Computed values

Q: What does PBEsol ΔSCF on r2SCAN+rVV10 geometries give for a surface Rh atom (bonded to 9 Rh, and to 2 C of the adsorbate; 0.2 Å above the adsorbate-free surface's top heavy atom; one of 2 alike) beside the adsorbed product of the step RuCp2 → Ru(C5H5)* + C5H5* on clean Rh(111) (surface coverage 1.01 nm⁻²) (remark: its lab check passed, but had no case like this; the product may have lower forms)?
A: The Fermi-referenced Rh 3d5/2 XPS binding energy calibrated to a single measured peak is 307.16 eV and the Rh 3d5/2 core-level shift with respect to the substrate line is -0.05 eV.